First-principles data

[VASP (PBEsol with hybrid band edges)] 1000 °C-annealed GeO2 with a SnO2 content of 25% and gallium doping of 10^15.8 cm⁻³ (growth conditions: 1000 °C, anion share 0.9, 10^0 bar hydrogen) (remark: hydrogen from H2 or its compound with the anion, whichever gives it the lower chemical potential): Fermi level position at 300 K = 0.678 eV, log₁₀(compensating charge density/cm⁻³) = 15.5, log10 concentration at the solubility limit (at./cm³) = 18.34, μ − μ_sat = -1.26 eV